Q: What does hybrid DFT (HSE06) give for ReZnO3F3 in Pmn21, No. 31?
A: The theoretical Eg^dir is 4.95 eV and the theoretical energy gap including spin-orbit interaction is 4.73 eV.

Task: estimate the hybrid DFT (HSE06) result for copper gallium aluminum oxide (Cu2GaAlO4) in P-3m1, No. 164.
Answer: theoretical Eg^dir 3.92 eV, density 5.71 g/cm³ and formation energy ΔEcp relative to the most competing phases 10 meV/atom